| crystal | space group | system | functional | remark | result |
|---|---|---|---|---|---|
| IGZO | P2/m, #10 | Si_Ga-Zn_Ga associate, with its cations ordered, in its lowest form at each charge | DD-r²SCAN | not checked against measurements | relaxation volume at charge +1, Fermi level at the top of the valence band 3.5 Å3; charge-state +1 relaxation volume, Fermi level pinned to the conduction band edge 7.2 Å3 |
| C54 titanium disilicide | - | Sb_Si | RPBE | not checked against measurements | relaxation volume 10.5 Å3; slope of the defect formation energy versus biaxial strain in the (001) plane (tensile positive) -152 meV/%; ∂E_form/∂ε for [100] uniaxial loading with free lateral relaxation, tensile strain positive -71 meV/% |
| HfO2 | Pca21 | vacancy of Hf next to a vacancy of O, in its lowest form at each charge | hybrid DFT (HSE06) | not checked against measurements | relaxation volume at charge -3, Fermi level at the top of the valence band 7.1 Å3; charge-state -3 relaxation volume, Fermi level pinned to the conduction band edge 2.9 Å3 |
| nickel monoaluminide | Pm-3m, #221 | chlorine trapped by the aluminum vacancy, Cl next to 8 Ni and 5 Al | DFT (r2SCAN) | rough, from a coarse k-mesh | relaxation volume 6.7 Å3 |
| silicon | - | Agᵢ, in its lowest form at each charge | hybrid DFT (HSE06) | - | relaxation volume at charge +1, Fermi level at the top of the valence band 14.4 Å3; charge-state +1 relaxation volume, Fermi level pinned to the conduction band edge 11.6 Å3; formation energy shift per percent of tensile biaxial (001) strain, q = +1, at EF = EV -111 meV/%; ∂E_form/∂ε for [110] uniaxial loading with free lateral relaxation, tensile strain positive, charge +1, Fermi energy at the VBM -52 meV/% |
| ruthenium aluminide | Pm-3m, #221 | chlorine trapped by the ruthenium vacancy, Cl next to 8 Al and 3 Ru | DFT (r2SCAN) | rough, from a coarse k-mesh | relaxation volume 7.9 Å3 |
| TiN | Fm-3m | Ar trapped at a vacancy of Ti, Ar next to 6 N and 12 Ti | DFT (r2SCAN) | rough, from a coarse k-mesh | relaxation volume 11.6 Å3 |
| gallium arsenide | - | Wᵢ, in its lowest form at each charge | DFT (r2SCAN) | - | defect relaxation volume for q = 0 7.9 Å3; strain derivative of the formation energy in charge state 0 under tensile biaxial strain in the (001) plane -41 meV/%; strain derivative of the defect formation energy under uniaxial tension along [110], charge state 0 -20 meV/% |
| titanium carbide | Fm-3m, #225 | boron trapped by the carbon vacancy, B next to 6 Ti | DFT (r2SCAN) | rough, from a coarse k-mesh | relaxation volume 1.8 Å3 |
| zinc-blende Si₀.₅Ge₀.₅ | - | Siᵢ, an ordered alloy, in its lowest form at each charge | DFT (r2SCAN) | not checked against measurements | relaxation volume at charge +2, Fermi level at the top of the valence band 16.5 Å3; charge-state +2 relaxation volume, Fermi level pinned to the conduction band edge 10.9 Å3; formation energy shift per percent of tensile biaxial (001) strain, q = +2, at EF = EV -113 meV/%; ∂E_form/∂ε for [110] uniaxial loading with free lateral relaxation, tensile strain positive, charge +2, Fermi energy at the VBM -55 meV/% |
| niobium | Im-3m, #229 | Ru_Nb | DFT (r2SCAN) | - | point-defect relaxation volume from a 216-site supercell calculation -5.8 Å3; nearest defect atom–Nb distance 2.80 Å; Bader charge on the Ru point-defect atom -1.48 e |
| m-zirconia | - | Cuᵢ, in the lowest form on its migration path | hybrid DFT (HSE06) | a rival form or path lies close; not checked against measurements | relaxation volume at charge +2, Fermi level at the top of the valence band 7.2 Å3; charge-state +2 relaxation volume, Fermi level pinned to the conduction band edge 6.0 Å3 |
| beta-Ga2O3 | C2/m | Ti on Ga's site, in its lowest form at each charge | DFT (r2SCAN) | not checked against measurements | relaxation volume at charge +1, Fermi level at the top of the valence band 1.2 Å3; charge-state +1 relaxation volume, Fermi level pinned to the conduction band edge 8.4 Å3; formation energy shift per percent of tensile biaxial (001) strain, q = +1, at EF = EV -9 meV/%; ∂E_form/∂ε for [100] uniaxial loading with free lateral relaxation, tensile strain positive, charge +1, Fermi energy at the VBM 5 meV/% |
| gallium phosphide | - | O_P, in its lowest form at each charge | hybrid DFT (HSE06) | not checked against measurements | relaxation volume at charge +1, Fermi level at the top of the valence band -9.9 Å3; charge-state +1 relaxation volume, Fermi level pinned to the conduction band edge -13.1 Å3; formation energy shift per percent of tensile biaxial (001) strain, q = +1, at EF = EV 62 meV/%; strain sensitivity of the defect formation energy under [110] uniaxial tensile stress, signed minimum over orientations (q = +1, Fermi level at VBM) -4 meV/%; maximum strain derivative of the defect formation energy over orientations, uniaxial tension along [110], charge state +1, Fermi level at the VBM 64 meV/% |
| ditungsten carbide | P-31m, #162 | Hᵢ, another low site, H takes a site of C and pushes that atom out, H next to 6 W, host C displaced off the lattice sites, 0.42 Å from the nearest ideal C site | DFT (r2SCAN) | rough, from a coarse k-mesh | relaxation volume 1.4 Å3 |
| beta-Si3N4 | P63/m | vacancy of N next to interstitial H, in its lowest form at each charge | DFT (r2SCAN) | not checked against measurements | relaxation volume at charge +2, Fermi level at the top of the valence band 3.2 Å3; charge-state +2 relaxation volume, Fermi level pinned to the conduction band edge 7.8 Å3; formation energy shift per percent of tensile biaxial (001) strain, q = +2, at EF = EV -153 meV/%; strain sensitivity of the defect formation energy under [100] uniaxial tensile stress, signed minimum over orientations (q = +2, Fermi level at VBM) -57 meV/%; maximum strain derivative of the defect formation energy over orientations, uniaxial tension along [100], charge state +2, Fermi level at the VBM -18 meV/% |
| cubic Y2O3 | Ia-3 | interstitial O next to interstitial O, in its lowest form at each charge | DD-r²SCAN | not checked against measurements | relaxation volume at charge -2, Fermi level at the top of the valence band 17.8 Å3; charge-state -2 relaxation volume, Fermi level pinned to the conduction band edge 8.4 Å3; (dE_f/dε_∥)_min over orientations, (001) biaxial strain, tension positive, q = -2, EF = E_VBM -210 meV/%; largest (most positive) strain derivative of the formation energy among defect orientations, (001) biaxial tension, charge state -2, Fermi level at the valence band maximum -146 meV/%; strain sensitivity of the defect formation energy under [110] uniaxial tensile stress, signed minimum over orientations (q = -2, Fermi level at VBM) -134 meV/%; maximum strain derivative of the defect formation energy over orientations, uniaxial tension along [110], charge state -2, Fermi level at the VBM -35 meV/% |
| pentamolybdenum trisilicide | I4/mcm, #140 | Si_Mo, the 4b Mo site | DFT (r2SCAN) | - | point-defect relaxation volume from a 192-site supercell calculation -2.7 Å3; nearest defect atom–Mo distance 2.36 Å; Si defect-atom offset from the site center, Δr 0.19 Å; Bader charge on the Si point-defect atom 0.10 e |
| 4H-silicon carbide | - | Cr_Si, in its lowest form at each charge | DD-r²SCAN | not checked against measurements | relaxation volume at charge -1, Fermi level at the top of the valence band 5.2 Å3; charge-state -1 relaxation volume, Fermi level pinned to the conduction band edge 4.8 Å3; formation energy shift per percent of tensile biaxial (001) strain, q = -1, at EF = EV -150 meV/%; strain sensitivity of the defect formation energy under [100] uniaxial tensile stress, signed minimum over orientations (q = -1, Fermi level at VBM) -93 meV/%; maximum strain derivative of the defect formation energy over orientations, uniaxial tension along [100], charge state -1, Fermi level at the VBM -43 meV/% |
| BN | F-43m | interstitial H, in the lowest form on its migration path | DFT (PBEsol) | not checked against measurements | relaxation volume at charge -1, Fermi level at the top of the valence band 4.3 Å3; charge-state -1 relaxation volume, Fermi level pinned to the conduction band edge 3.8 Å3 |
| bixbyite In2O3 | Ia-3 | Re on In's site, in its lowest form at each charge | DFT (r2SCAN) | not checked against measurements | relaxation volume at charge +1, Fermi level at the top of the valence band -3.7 Å3; charge-state +1 relaxation volume, Fermi level pinned to the conduction band edge 1.7 Å3 |
| aluminum nitride | - | Hᵢ, in the lowest form on its migration path | DFT (r2SCAN) | a rival form or path lies close; not checked against measurements | relaxation volume at charge +1, Fermi level at the top of the valence band 5.5 Å3; charge-state +1 relaxation volume, Fermi level pinned to the conduction band edge 12.3 Å3 |
| gallium nitride | - | Bᵢ, in the lowest form on its migration path | DFT (r2SCAN) | a rival form or path lies close; not checked against measurements | relaxation volume at charge +3, Fermi level at the top of the valence band 13.4 Å3; charge-state +3 relaxation volume, Fermi level pinned to the conduction band edge 30.5 Å3 |
| B31 nickel monosilicide | - | Oᵢ, in the lowest form on its migration path | DFT (PBEsol) | a rival form or path lies close; not checked against measurements | relaxation volume 10.1 Å3 |
| fluorite-type CoSi2 | Fm-3m | P on Si's site | RPBE | not checked against measurements | relaxation volume -1.0 Å3; slope of the defect formation energy versus biaxial strain in the (001) plane (tensile positive) 8 meV/%; ∂E_form/∂ε for [100] uniaxial loading with free lateral relaxation, tensile strain positive 3 meV/% |
| molybdenum | - | Mn_Mo | DFT (PBEsol) | this method missed its lab check | relaxation volume -3.4 Å3; slope of the defect formation energy versus biaxial strain in the (110) plane (tensile positive) 64 meV/%; ∂E_form/∂ε for [100] uniaxial loading with free lateral relaxation, tensile strain positive 29 meV/% |
| copper | - | Ta_Cu-V_Cu associate, in the lowest form on its migration path | RPBE | a rival form or path lies close; the same calculation in PBEsol missed its lab check | relaxation volume 2.2 Å3 |
| carbon | Fd-3m, #227 | Brᵢ, in the lowest form on its migration path | hybrid DFT (HSE06) | the same calculation in r2SCAN missed its lab check | relaxation volume at charge +1, Fermi level at the top of the valence band 22.4 Å3; charge-state +1 relaxation volume, Fermi level pinned to the conduction band edge 23.3 Å3 |
| α-quartz silica | - | C_Si-Hᵢ associate, in its lowest form at each charge | hybrid DFT (HSE06) | not checked against measurements | relaxation volume at charge +1, Fermi level at the top of the valence band -18.8 Å3; charge-state +1 relaxation volume, Fermi level pinned to the conduction band edge -1.9 Å3; formation energy shift per percent of tensile biaxial (001) strain, q = +1, at EF = EV 75 meV/%; strain sensitivity of the defect formation energy under [100] uniaxial tensile stress, signed minimum over orientations (q = +1, Fermi level at VBM) 0 meV/%; maximum strain derivative of the defect formation energy over orientations, uniaxial tension along [100], charge state +1, Fermi level at the VBM 88 meV/% |
| copper dialuminide | I4/mcm, #140 | Ge_Al | DFT (r2SCAN) | - | point-defect relaxation volume from a 192-site supercell calculation 1.6 Å3; nearest defect atom–Cu distance 2.57 Å; Ge defect-atom offset from the site center, Δr 0.06 Å; Bader charge on the Ge point-defect atom -0.66 e |
| B1 tantalum carbide | - | Ge_Ta | RPBE | not checked against measurements | relaxation volume 0.7 Å3; slope of the defect formation energy versus biaxial strain in the (001) plane (tensile positive) -23 meV/%; ∂E_form/∂ε for [100] uniaxial loading with free lateral relaxation, tensile strain positive -10 meV/% |
| ordered Hf₀.₅Zr₀.₅O₂ | Pc, #7 | Feᵢ, an ordered alloy, in the lowest form on its migration path | hybrid DFT (HSE06) | a rival form or path lies close; not checked against measurements | defect relaxation volume for q = 0 10.6 Å3 |